* CdO, slab model of the (110) surface, thickness t ≈ 14 Å: PBE+D2 electron affinity (EA) 5.4 eV
* zinc-blende ClCu (F-43m), (110) face, thickness t = 9.4 Å: DFT-HSE06 electron affinity (EA) 3.7 eV
* PtS4Sn (C2/m), nanosheet, 1 layer thick: rev-vdW-DF2 electron affinity (EA) 5.1 eV
* ordered W0.5Mo0.5N (P3m1), (11-20) face, thickness t = 5.8 Å: DFT-PBEsol electron affinity (EA) 4.2 eV
* CaI8Pb3 (P-3m1), nanosheet, N = 2 layers: DFT-PBE electron affinity (EA) 3.7 eV
* β-Si3N4 (P63/m), (0001) surface, 4.4 Å film: DFT-r2SCAN electron affinity (EA) 4.5 eV [observed: Si3N4 (amorphous): electron affinity = 2 eV]
* S2Se4Sn3 (C2/m), nanosheet, N = 2 layers: PBE+D3(BJ) electron affinity (EA) 5.2 eV
* BiSb3Se3Te3 (Pm), nanosheet, 1 layer thick: DFT (LDA) (remark: doubtful) electron affinity (EA) 4.5 eV
* rhombohedral YOF (R-3m), (0001) surface, 12.5 Å film: DFT (LDA) electron affinity (EA) 2.1 eV
* corundum-type In2O3 (R-3c), (0001) surface, 7.4 Å film: DFT-r2SCAN electron affinity (EA) 4.6 eV [observed: In2O3 (Ia-3): electron affinity = 4.45 eV]
* 15R-ZnS (R3m), (11-20) surface, 7.7 Å film: DFT-PBE electron affinity (EA) 3.6 eV [observed: ZnS (zincblende, F-43m): electron affinity = 3.9 eV]
* CsSrBr3 (Pnma), (100) surface, 8.4 Å film: DFT-PBEsol electron affinity (EA) 2.3 eV
* CdI2-type HfSe2, nanosheet, N = 4 layers: optB88-vdW electron affinity (EA) 5.2 eV
* Janus SSeSn, nanosheet, 1 layer thick: PBEsol+D3(BJ)+SOC (remark: doubtful) electron affinity (EA) 5.4 eV
* MgHg4Te5 (I-4m2), (100) surface, 6.9 Å film: DFT-PBE electron affinity (EA) 3.8 eV
* HfO2 (P42/nmc), (100) surface, 5.4 Å film: DFT-PBE electron affinity (EA) 2.2 eV [observed: HfO2 (phase not stated): electron affinity = 2.7 eV]
* BaCl2F2Sr (Imma), (110) face, thickness t = 4.3 Å: HSE06@PBE electron affinity (EA) 1.7 eV
* Ge2Sb2Te5 (Cm), (010) surface, 6.1 Å film: WC electron affinity (EA) 3.8 eV
* AlNaSi (P4/nmm), (100) face, thickness t = 4.1 Å: AM05 electron affinity (EA) 2.3 eV
* ordered PbS0.5Se0.5 (P4/mmm), (110) face, thickness t = 12.0 Å: HSE06@PBE electron affinity (EA) 3.1 eV
* 3R-MoS2, nanosheet, N = 2 layers: DFT-r2SCAN (remark: doubtful) electron affinity (EA) 4.3 eV [observed: MoS2 (P63/mmc): electron affinity = 4 eV]
* InN, (10-10) face, thickness t = 9.1 Å: DFT-PBE electron affinity (EA) 4.7 eV [observed: InN (P63mc): electron affinity = 5.8 eV (approximate)]
* Pb2Ge2SSe2Te, sheet: DFT-PBEsol (remark: doubtful) electron affinity (EA) 3.3 eV
* HfPt2S6 (P-31m), nanosheet, N = 2 layers: rVV10 electron affinity (EA) 4.9 eV